Q: What does DSH+SOC give for PbCdSn2Se4 (space group No. 12) ((010) in-plane biaxial strain of +3%)?
A: The theoretical smallest direct gap is 0.781 eV.

Task: estimate the DFT (PBEsol) result for Ba2AuBi (space group No. 225).
Answer: theoretical smallest direct gap 0.715 eV